Simulation summary

Crystal	Symmetry	Theory	Result
Pd$_{8}$Sr$_{7}$AgF$_{48}$	P-1	a learned potential, on a structure that the potential relaxed and DFT didn't	MLIP-relaxed volume (no DFT relaxation) 14.28 Å3/atom; energy of formation ΔE$_{f}$ from a machine-learned interatomic potential at the geometry optimized with that potential rather than DFT -2.258 eV atom⁻¹; energy relative to competing phases from a machine-learning potential, on a geometry optimized with the potential but not with DFT 31 meV per atom
Ni5Ta4O15	P-3	HSE06 hybrid DFT	magnetic moment 0.00 μB/atom
SnNb$_{2}$Ta	P4/nmm	r2SCAN+rVV10	formation enthalpy -0.01 eV atom⁻¹
ZnBa$_{3}$O$_{4}$	Cmm2	r2SCAN meta-GGA	magnetic moment 0.00 μB/atom
AlMn$_{9}$	P4/nmm	r2SCAN meta-GGA	bulk modulus 73 GPa
ZrPbBa$_{2}$O$_{6}$	R-3	r2SCAN meta-GGA	calculated VBM–CBM gap 2.71 eV
(1 1 1)-oriented Cu$_{7}$Pt$_{12}$Pd$_{12}$Ir surface	Pm-3m	r2SCAN meta-GGA	ΔE_H$_{2}$O* (r2SCAN) -0.76 eV; ΔE_NH$_{3}$* (r2SCAN) -1.59 eV; ΔE$_{ad}$(H$_{2}$O) − ΔE$_{ad}$(NH$_{3}$) from DFT with r²SCAN 0.83 eV
(1 1 0)-oriented chalcopyrite copper gallium selenide surface	I-42d	r2SCAN meta-GGA	surface energy γ 0.42 J/m2
SrCaS$_{2}$O$_{8}$	P-1	HSE06 hybrid DFT	calculated E$_{g}$^dir 8.01 eV; density 3.20 g/cc; formation energy with respect to competing phases 2 meV per atom
Sr$_{11}$As$_{6}$O$_{2}$	P-4m2	r2SCAN meta-GGA	rigidity modulus 25 GPa; Young's modulus of elasticity 63 GPa
Al$_{3}$CrMoSi	Pc	GGA-PBEsol	rigidity modulus 65 GPa; Young's modulus of elasticity 169 GPa
lead tetrafluorostannate (PbSnF$_{4}$)	P4/mmm	r2SCAN meta-GGA	magnetic moment 0.00 μB/atom